DFT (r2SCAN) gives Li2Ti2Sb2O (I4/mmm, no. 139) a V/N of 17.9 Å³ per atom. HSE06 with spin-orbit coupling where it matters, averaged at 300 K, over all directions predicts that AgSbS (Pnma) has a ⟨mh*⟩ (HSE06) of 0.42 m_e.